At the DFT-r2SCAN level, an O atom (of a hydroxyl; neighbours Zn at 1.96 Å (which has 4 O), Zn at 2.03 Å (5 O), Zn at 2.04 Å (4 O); H at 1.031 Å; 1.03 Å from the defect) at interstitial H (charge -1; as a hydroxyl; nearest metals Zn at 2.5 Å, Zn at 2.6 Å, Zn at 2.7 Å, In at 2.8 Å and Zn at 3.0 Å) in amorphous indium zinc oxide with an atomic In:Zn ratio of 1:1 (remark: not checked against measurements; a learned potential made the glass; it may ionize in a larger cell; metals trap two of the electrons, and in HSE06 such forms are almost never as stable as charge +1; includes a lasting rearrangement of the glass; without the cell's charged background, about 0.2 eV higher per unit of positive charge; with the core hole its sign may differ) shows an initial-state O 1s binding-energy shift (relative to its element's mean in the defect-free film) of 0.23 eV and an initial-state O 1s binding-energy shift (relative to the same atom without the defect) of 0.23 eV.